Computed values

We ran r2SCAN+rVV10 on the reaction OH(surface) + HBr(g) → Br(surface) + H2O(g) on hydroxylated MgO(111) surface (13.1 bridging OH per nm²) after substitution of 6.6 OH per nm² with Br (0.92 nm² cell) (remark: not checked against measurements; a rebuilt layer, which a real surface needn't reach) and found that its cumulative average reaction energy up to this coverage, starting from zero is 0.31 eV and its average reaction energy from 3.3 per nm² to this coverage is 0.73 eV.

When an O atom (bonded to 3 In and 1 Zn; 3.35 Å from the defect) at an O vacancy (charge +2; the missing O was bonded to 1 Ga and 3 Zn; nearest metals Zn at 2.4 Å, Zn at 2.5 Å, Zn at 2.6 Å, Ga at 2.7 Å and In at 3.1 Å) in a-In–Ga–Zn–O with cation ratio In:Ga:Zn = 3:2:1 is calculated with r2SCAN (remark: such values missed their lab check; a learned potential made the glass), the nuclear quadrupole coupling constant C_Q of ¹⁷O is 2.12 MHz and the ηQ is 0.38.

We ran PBEsol on antipolar orthorhombic (Pbca) Hf0.5Zr0.5O2 with Ce on 12.5% of the cation sites (clamped to the polar phase's (111) plane at -2% biaxial strain, in its own lowest orientation, one quasi-random Hf14Zr14Ce4O64 cell) (remark: not checked against measurements) and found that its total energy relative to the ferroelectric orthorhombic (Pca2_1) film is -8.3 meV per formula unit.

We ran HSE06 ΔSCF on r2SCAN+rVV10 geometries on a C atom (bonded to H and 2 C) of intact adsorbed hexafluoroacetylacetone (enol) on fluorinated monoclinic HfO2(001) surface with 7.6 bridging F atoms per nm² (coverage 0.95 per nm²) (remark: not checked against measurements; one of several forms of this termination; the surface is metastable, as it has a lower form; at best metastable, as a reacted form is lower) and found that its chemical shift ΔEb of the C 1s binding energy relative to the C site bonded to H and 2 C in gas-phase hfacH is -1.71 eV.

We ran HSE06-D3(BJ)//r2SCAN+rVV10 with a ωB97M-V cluster correction on the reaction O-GaMe2* + AcOH → O-GaMe(OAc)* + CH4 (co-reactant's ligand exchange; following O-H* + GaMe3 → O-GaMe2* + CH4; the grafted Ga is bonded to one O and one OH of the surface) on OH-terminated α-cristobalite SiO2(101) with 4.9 OH nm⁻² as single silanols (1.63 nm² cell) (remark: not checked against measurements; includes a rearrangement of the surface) and found that its adsorption energy prior to reaction (negative values indicate binding) is -0.96 eV.

When Pt in place of one Ni atom 5.2 Å below the ferromagnetic Ni(100) surface is calculated with RPBE on rescaled rev-vdW-DF2 geometries (remark: the same calculation in rev-vdW-DF2 missed its lab check on pure metals), the reaction energy for substituting Pt for Ni, consuming solid Pt and forming ferromagnetic solid Ni is -0.22 eV.

We ran r2SCAN on O-substituted GaSb (F-43m, Sb-site dopant fraction 6.25%, dopant concentration 1.1×10²¹ cm⁻³) (periodic array of neutral dopants, at the undoped r2SCAN+rVV10 lattice, site symmetry 3m) (remark: not checked against measurements; another form is close in energy, and other methods may prefer it) and found that its mean bond distance between the oxygen atom and its first neighbours is 2.367 Å, its distance from O to its closest neighboring atom is 2.015 Å, its longest O nearest-neighbor bond length is 3.424 Å, its distance of O from the ideal lattice position is 0.53 Å, its average distance from the original host atom to its nearest neighbors before substitution is 2.643 Å and its calculated lattice-strain component of ΔEg upon doping is 0.201 eV.

When Ni(tmeda)(C2H4)Cl adsorbed on Al-terminated NiAl(100) (tmeda: tetramethylethylenediamine) is calculated with RPBE//rev-vdW-DF2 (remark: the same calculation in rev-vdW-DF2 missed its lab check; a bond is so stretched that an adsorbate may be little more than its pieces; some starts fell apart, so it may be short-lived), the E_f [Ni(s)/CH4(g)/NH3(g)/HCl(g)/H2(g) references] is 7.87 eV.

When outward nitrogen transport at the (110)-oriented copper surface (1.8 N atoms/nm², from its most stable site up to 2.15 Å deep to that on the surface) is calculated with RPBE on rescaled rev-vdW-DF2 geometries (remark: the same calculation in rev-vdW-DF2 missed its lab check; a host atom moved far off its site), the overall electronic energy barrier (w/o ZPVE) is 0.05 eV.

We ran RPBE//rev-vdW-DF2 on the reaction SiClI* → SiI* + Cl* on Ni/Si-terminated NiSi(010) (axes b < a < c) (remark: not checked against measurements) and found that its ΔE_rxn (species adsorbed separately) is -0.29 eV.

When the reaction Hf* + 4 F* + 3 CH3OH(g) → Hf vacancy + HfF(OCH3)3(g) + 3 HF(g) at a top Hf atom (originally bonded to 6 F) on amorphous HfF4 (1.39 nm² cell) is calculated with r2SCAN+rVV10 (remark: this method missed its lab check on which materials etch; one site of one small amorphous model), the energy change of the overall reaction per etched atom is 4.31 eV.

When Ge solute in dimolybdenum carbide (Mo2C) in #60 (rich limits set by the pure elements or spontaneous vacancies, ignoring other compounds) is calculated with r2SCAN (remark: not checked against measurements), the equilibrium activation energy for diffusion by the interstitial mechanism, relative to its most stable site (Mo-rich limit) is 3.06 eV and the equilibrium activation energy for diffusion by the interstitial mechanism, relative to its most stable site (C-rich limit) is 3.31 eV.

We ran ωB97M-V/SMD//B3LYP-D4 on the first intermediate in the aqueous cleavage of the Si-N bond of Si(NHSiH3)F2-NHSiH3 (a cluster model of silicon nitride) by HF2⁻ with NH4⁺ (3 further explicit waters, etchant at 1 mol/L, its parts already together, associative path; at this point: adduct) and found that its Wiberg index of the scissile Si–N bond to the leaving group is 0.72, its intrinsic atomic orbital partial charge on the central silicon atom is 1.90 e and its IAO charge on the leaving N is -1.19 e.

When the gas-phase dissociation W(CO)5(py)⁺ → W(CO)4(py)⁺ + CO (py: pyridine) is calculated with ωB97M-V//ωB97X-D3(BJ) (remark: not checked against measurements; far from the other functionals), the dissociation energy at 0 K is 1.59 eV.

When ZrO2 with the monoclinic P21/c structure, Ca acceptors on 6.25% of the cation sublattice, O-site vacancies (3.12%) providing charge compensation (clamped to the polar phase's (001) plane at 0% biaxial strain, in its own lowest orientation, one quasi-random Zr30Ca2O62 cell) is calculated with r2SCAN (remark: not checked against measurements), the smallest pseudocubic lattice constant is 5.101 Å, the intermediate edge length of the pseudocubic cell is 5.239 Å and the pseudocubic long-axis length is 5.364 Å.

When a bilayer of GaSe-type GaInS2 (S-In-Ga-S from the bottom) on SnSe2 in AbC CaaC stacking (sites lettered from the bottom, anions in capitals, strained to a common lattice) is calculated with optB86b-vdW (remark: not checked against measurements; sensitive to the choice of valence shells), the energy relative to AbC AbbA stacking is 80.05 meV per unit cell and the van der Waals gap (distance between facing atomic planes) is 3.696 Å.

When an O atom (bonded to 2 Ga and 1 Zn; 3.25 Å from the defect) at an O vacancy holding one H (charge -1; as H on metal; the missing O was bonded to 1 In, 2 Ga and 1 Zn; nearest metals Ga at 1.7 Å, Zn at 2.1 Å, In at 2.3 Å, Ga at 2.6 Å and Ga at 3.4 Å) in a-In–Ga–Zn–O with cation ratio In:Ga:Zn = 1:4:1 is calculated with HSE06 on r2SCAN geometries (remark: such values missed their lab check; a learned potential made the glass; metals trap two of the electrons, and in HSE06 such forms are almost never as stable as charge +1; includes a lasting rearrangement of the glass; the sign means little, as η is near 1), the nuclear quadrupole coupling constant C_Q of ¹⁷O is 4.08 MHz.

When the pre-reaction complex of the gas-phase protolysis Al(C2H5)3 + CH3SH → Al(C2H5)2(CH3S) + C2H6 (singlet) is calculated with PBE0-D3(BJ)//ωB97X-D3(BJ) (remark: not checked against measurements), the enthalpy relative to the separated reactants at 298 K is -65.1 kJ mol⁻¹.

We ran PBE0-D3(BJ)/SMD//B3LYP-D4 on Ge–Ge bond rupture on NH2O⁻ attack in aqueous medium (germanium represented by the cluster Ge(GeH3)3–GeH3) (3 further explicit waters, etchant at 1 mol/L, direct path with no adduct) (remark: this method missed its lab check; no saddle was found, so a constrained structure stands in for it) and found that its Gibbs free energy of the first transition state (Ge-O bond formation and Ge-Ge bond cleavage) relative to the separated reactants at 25 °C is 105.4 kJ mol⁻¹.

When vacancy-mediated migration of Fe in pentatitanium trisilicide (Ti5Si3) in #193 (on Ti's site, paired with a vacancy of Ti) is calculated with optB86b-vdW on r2SCAN geometries, the μ(Fe) at the transition state is 1.13 μ_B.

When SiBr2* dissociation into SiBr* + Br* on ScSi(010) (Sc/Si termination, c < a < b setting) is calculated with RPBE//rev-vdW-DF2 (remark: not checked against measurements; an adsorbate has partly split), the ΔE_rxn (species adsorbed separately) is -1.34 eV.

When an O atom (bonded to 3 Ga; 3.05 Å from the defect) at an O vacancy (charge 0; the missing O was bonded to 2 Ga; nearest metals Ga at 1.4 Å, Ga at 1.6 Å, Ga at 2.7 Å, Ga at 3.6 Å and Ga at 3.6 Å) in amorphous Ga2O3 is calculated with HSE06 on r2SCAN geometries (remark: such values missed their lab check; a learned potential made the glass), the nuclear quadrupole coupling constant C_Q of ¹⁷O is 3.96 MHz.

We ran PBE0-D3(BJ) on r2SCAN+rVV10 geometries on the reaction Si-O + H2 → Si-H + H-O of one molecule with one Si-O bond in a-ZrSiO4 (mean over 3 typical bonds) (remark: the same calculation in r2SCAN+rVV10 missed its lab check on reaction energies; a learned potential made the glass; the search is unsure in glasses with a metal; at some sites the attacked bond doesn't fully break) and found that its ΔrE relative to the infinitely separated molecule and glass, negative if exoergic is 1.73 eV.

We ran LC-ωPBE-D3(BJ)/SMD//B3LYP-D4 on the aqueous cleavage of the Si-O bond of SiF3-OSi(OH)3 (a cluster model of SiO2) by HF2⁻ (4 further explicit waters, etchant at 1 mol/L, associative path) (remark: this method missed its lab check) and found that its G(product complex) − G(separated reactants) at 25 °C is -48.4 kJ mol⁻¹.

We ran PBEsol ΔSCF on HSE06 geometries on a Si atom (bonded to 4 O at 1.60 to 1.65 Å; 3.4 Å from the defect's centre; 2.3 Å into the amorphous SiO2 from the interface) at interstitial H (charge +1; 2.0 Å into the amorphous SiO2 from the interface) in a stack of amorphous Hf0.5Zr0.5O2 on amorphous SiO2 (remark: atoms' shifts narrowly missed their lab check; one small model of the interface; the frozen core made Si's shifts 12% too large in test molecules; not converged with the cell's size) and found that its Si 2p CLS vs. the same atom with the defect absent is 0.22 eV and its initial-state contribution to the Si 2p core-level shift relative to the same atom without the defect is 0.20 eV.

When the reaction SiFI* → SiI* + F* on Co/Si-terminated CoSi2(110) is calculated with r2SCAN+rVV10//rev-vdW-DF2 (remark: the same calculation in rev-vdW-DF2 missed its lab check), the activation energy from the adsorbed reactant is 0.90 eV.

When an isolated Au adatom at the A-type step (square microfacet) of Ag(111) is calculated with transition-state theory on RPBE with r2SCAN+rVV10's prefactor (remark: the same calculation in r2SCAN+rVV10 missed its lab check on barriers), the downhill hop rate across the step edge, per path, 25 °C is 1.4e+07 s⁻¹, the downhill hop rate across the step edge, per path, 100 °C is 1.4e+08 s⁻¹, the downhill hop rate across the step edge, per path, 250 °C is 1.8e+09 s⁻¹ and the downhill hop rate across the step edge, per path, 400 °C is 7.8e+09 s⁻¹.

We ran r2SCAN on Si on the Hf site neighboring W on the Hf site in ordered Hf0.5Zr0.5O2 in #7 (polar orthorhombic phase, Hf and Zr in alternate (001) planes, charge +2) (remark: such values missed their lab check, which had only other elements) and found that its defect-induced change in the 3d binding energy of one zirconium atom 4.4 Å from the center of the defect (initial-state model, relative to the perfect crystal) is 0.22 eV.

When Zr on the Al site neighboring the Al vacancy in wurtzite aluminum nitride in #186 (charge -1, spin 1/2, about C1 symmetry, nucleus: Zr with 5 N at 1.93 to 2.52 Å, part of the defect, 4.27 Å from the atom with the most spin) is calculated with HSE06 (remark: the isotropic part is numerically unsure by about 3 MHz; the isotropic part lacks core polarization), the a_iso(⁹¹Zr) is 0.18 MHz.

We ran r2SCAN on a single He atom inserted into amorphous Ti37Al27C36 (in one cell, at the highest saddle of the easiest endless path, with nearby atoms Ti 1.82, Al 2.17, Al 2.36 Å away, without zero-point energy) (remark: not checked against measurements; for H in metallic glasses such barriers are mostly above the measured ones; a learned potential made the glass) and found that its Q_perm per atom, from He gas is 2.86 eV and its activation energy for diffusion is 1.59 eV.

We ran RPBE//rev-vdW-DF2 on Ir(CH2CHCH2)(CO)3 adsorbed on Ir(111) already carrying 3.1 CH2CHCH2 adsorbates per square nanometre (1.61 nm² cell) (remark: the same calculation in rev-vdW-DF2 missed its lab check on clean surfaces; a bond is so stretched that an adsorbate may be little more than its pieces; a ligand is bound by another atom than usual) and found that its adsorption energy, with more negative values meaning stronger binding is 0.33 eV.

We ran optB88-vdW//rev-vdW-DF2 on 5 Mo(CO)6(g) + 3 SiCl4(g) + 6 H2(g) → Mo5Si3(s) + 30 CO(g) + 12 HCl(g) (remark: this method missed its lab check, putting depositions too far uphill) and found that its reaction energy (electronic) is 32.09 eV, its Gibbs free energy of reaction at 200 °C and 1 bar partial pressure of each gas is 10.95 eV, its Gibbs free energy of reaction at 300 °C and 1 bar partial pressure of each gas is 6.88 eV and its Gibbs free energy of reaction at 400 °C and 1 bar partial pressure of each gas is 2.87 eV.